Computed values

With HSE06, we obtain for La$_2$PbZrO$_6$ (space group R3, rhombohedral) a strong-absorption onset (α = 10 μm⁻¹) of 4.385 eV, a reflectance R at λ = 589 nm of 12.78 %, an index of refraction n for 589 nm light of 2.113, a 589 nm extinction coefficient of 0.000, an index of refraction n for 193 nm light of 2.534 and a 193 nm extinction coefficient of 0.667.

With PBEsol, we obtain for WTiO4 (space group Pnna) a density of states N(E) averaged over approximately E$_F$ ± 0.4 eV of 0.412 states/eV per atom.